C2Ge2Si3 (space group R3m, rhombohedral), external pressure of 1.5 GPa / DFT-r2SCAN / cell length a: 3.426 Å / cell length c: 61.13 Å / calculated density: 4.066 g/cm^3 / mean distance to the closest neighbouring atom: 2.041 Å / minimum distance from Ge to its nearest neighbors: 1.974 Å / longest Ge–X distance (X = first-shell neighbor): 2.363 Å
Al2Ba3In4 (space group C2/m, monoclinic), external pressure of 6 GPa / DFT-r2SCAN / cell length a: 11.78 Å / b lattice parameter: 4.875 Å / cell length c: 9.302 Å / calculated density: 5.993 g/cm^3 / mean distance to the closest neighbouring atom: 2.955 Å / minimum distance from Al to its nearest neighbors: 2.697 Å
Al4SSe4Te (space group Pmm2, orthorhombic), biaxially strained by -1.5% in the (100) plane / DFT-r2SCAN / cell length a: 7.174 Å / b lattice parameter: 7.032 Å / cell length c: 10.85 Å / calculated density: 3.542 g/cm^3 / mean distance to the closest neighbouring atom: 2.362 Å / minimum distance from Al to its nearest neighbors: 2.213 Å
NbCr3Al2C2 (space group P3m1), -1% biaxial strain in the (0001) plane / DFT-r2SCAN / cell length a: 2.875 Å / cell length c: 13.06 Å / calculated density: 5.806 g/cm^3 / mean distance to the closest neighbouring atom: 2.154 Å / minimum distance from C to its nearest neighbors: 1.936 Å / longest C–X distance (X = first-shell neighbor): 2.173 Å